vacuum-separated HfO2 (112) slab containing 8 cation planes and constructed from the tetragonal structure (space group P42/nmc), indexed on a 3.6 × 3.6 × 5.2 Å cell, with 2 H2O taken up on each face per 36 Å² cell
functional: r2SCAN+rVV10
remark: not checked against measurements; it may have no barrier to the lower form; only metastable
mean nearest-neighbor cation–anion distance in cation layer 1 from the surface (two-face average): 2.144 Å
mean nearest-neighbor cation–anion distance in cation layer 2 from the surface (two-face average): 2.104 Å
mean nearest-neighbor cation–anion distance in cation layer 3 from the surface (two-face average): 2.160 Å
mean nearest-neighbor cation–anion distance in cation layer 4 from the surface (two-face average): 2.133 Å

polar o-phase (Pca21) ZrO2 (101) film with 8 layers of metal ions and vacuum on both sides, polar axis c, 1×2 cell, with 1 × (F⁻ added on the positive face and O replaced by F on the negative face) per 74 Å² cell
functional: r2SCAN+rVV10
remark: not checked against measurements
average bond length in cation layer 1 from the positive polar surface: 2.098 Å
average bond length in cation layer 2 from the positive polar surface: 2.132 Å
average bond length in cation layer 3 from the positive polar surface: 2.132 Å
average bond length in cation layer 4 from the positive polar surface: 2.137 Å
average bond length in cation layer 5 from the positive polar surface: 2.141 Å
average bond length in cation layer 6 from the positive polar surface: 2.146 Å

polar o-phase (Pca21) Hf0.5Zr0.5O2 (101) film with 8 layers of metal ions and vacuum on both sides, polar axis c, Hf and Zr in alternate planes, 1×2 cell, with 1 × (OH⁻ added on the positive face and H⁺ added on the negative face) per 74 Å² cell
functional: r2SCAN+rVV10
remark: not checked against measurements
average bond length in cation layer 1 from the positive polar surface: 2.069 Å
average bond length in cation layer 2 from the positive polar surface: 2.132 Å
average bond length in cation layer 3 from the positive polar surface: 2.136 Å
average bond length in cation layer 4 from the positive polar surface: 2.136 Å
average bond length in cation layer 5 from the positive polar surface: 2.135 Å
average bond length in cation layer 6 from the positive polar surface: 2.139 Å